Computed values

Q: What does TPSS give for the (1 0 0) surface of orthorhombic HfTiO4 (hafnium titanate) (Pmn2_1, no. 31) (5.8 Å thick film) (remark: doubtful: it includes the strain energy of another functional's geometry)?
A: The surface energy is 0.40 J/m².

Q: What does PBEsol give for the (11-20) surface of rhombohedral In5P3As2 (R3m, no. 160) (8.4 Å thick film)?
A: The surface energy is 0.60 J/m².